{"compound": "Ba₈V₇O₂₂ (barium vanadium oxide)", "space_group": "R3̄m", "system": "(0001) facet", "method": "r²SCAN", "ionization potential [eV]": 1.10}
{"compound": "NiHfCl₆ (nickel hafnium chloride)", "space_group": "P3̄1c", "system": "(0001) facet", "method": "r2SCAN+rVV10", "ionization potential [eV]": 7.78}
{"compound": "Mg₃Se₂Te", "space_group": "Cc", "system": "(010) facet", "method": "r2SCAN+rVV10", "ionization potential [eV]": 6.35}
{"compound": "Pb₂STe", "space_group": "R3̄m", "system": "(101̄4) facet", "method": "r²SCAN", "ionization potential [eV]": 4.68}
{"compound": "K₂O₁₂Te₃V", "space_group": "R3̄m", "system": "(101̄1) facet", "method": "r²SCAN", "ionization potential [eV]": 4.56}
{"compound": "LiCa2CuN2", "space_group": "P42/mnm", "system": "(101) surface", "method": "r²SCAN", "ionization potential [eV]": 2.57}
{"compound": "Ag₂GeHgS₄", "space_group": "Pc", "system": "(010) facet", "method": "r2SCAN+rVV10", "ionization potential [eV]": 5.94}
{"compound": "GeIn₂Se", "space_group": "I4̄2d", "system": "(110) facet", "method": "r²SCAN", "ionization potential [eV]": 4.97}
{"compound": "bismuth oxide (Bi₂O₃)", "space_group": "Pccn", "system": "(110) facet", "method": "r²SCAN", "ionization potential [eV]": 5.29}
{"compound": "AgFeV₂O₇ (silver iron vanadium oxide)", "space_group": "P1̄", "system": "(010) facet", "method": "r²SCAN", "ionization potential [eV]": 6.58}
{"compound": "KInO (potassium indium oxide)", "space_group": "C2/m", "system": "(311̄) facet", "method": "r2SCAN+rVV10", "ionization potential [eV]": 3.03}
{"compound": "ClLaTe", "space_group": "Pnma", "system": "(001) facet", "method": "r2SCAN+rVV10", "ionization potential [eV]": 5.96}
{"compound": "BaPd2S4", "space_group": "P21/m", "system": "(201) surface", "method": "r2SCAN+rVV10", "ionization potential [eV]": 4.66}
{"compound": "Na₂SnS₃ (sodium tin sulfide)", "space_group": "Cmc2₁", "system": "(100) facet", "method": "r²SCAN", "ionization potential [eV]": 5.34}
{"compound": "galenobismutite (Bi₂PbS₄)", "system": "(100) facet", "method": "r²SCAN", "ionization potential [eV]": 5.38}
{"compound": "CaGeO₈P₂", "space_group": "C2/c", "system": "(311) facet", "method": "r²SCAN", "ionization potential [eV]": 7.98}
{"compound": "K2NiF4-type AlCaNdO₄", "space_group": "I4mm", "system": "(110) facet", "method": "r2SCAN+rVV10", "remark": "4f levels left out", "ionization potential [eV]": 6.12}
{"compound": "HfTi₃O₈ (hafnium titanium oxide)", "space_group": "P1̄", "system": "(010) facet", "method": "r²SCAN", "ionization potential [eV]": 7.76}
{"compound": "strontium zinc tungstate (Sr₂ZnWO₆)", "space_group": "P2₁/c", "system": "(010) facet", "method": "r²SCAN", "ionization potential [eV]": 6.18}
{"compound": "Ga₂O₇Si₂", "space_group": "P1̄", "system": "(010) facet", "method": "r²SCAN", "ionization potential [eV]": 8.55}
{"compound": "scheelite-type YAsO4", "space_group": "I41/a", "system": "(001) surface", "method": "r2SCAN+rVV10", "ionization potential [eV]": 7.70}
{"compound": "AgCuHgS₄Si", "space_group": "Pc", "system": "(010) facet", "method": "r2SCAN+rVV10", "ionization potential [eV]": 5.57}
{"compound": "BO₆Sc₃", "space_group": "Pnma", "system": "(021) facet", "method": "r2SCAN+rVV10", "ionization potential [eV]": 7.10}
{"compound": "CaO₈Si₃Zn", "space_group": "P1̄", "system": "(100) facet", "method": "r²SCAN", "ionization potential [eV]": 7.00}